Computed values

According to LAK on r2SCAN geometries, a Zn atom (bonded to 5 O at 2.01 to 2.18 Å) in amorphous indium gallium zinc oxide with an atomic ratio of In:Ga:Zn = 3:2:1 (defect-free, quenched sample 2) (remark: such values missed their lab check; a learned potential made the glass) has a ⁶⁷Zn NMR quadrupolar coupling parameter C_Q of 17.6 MHz.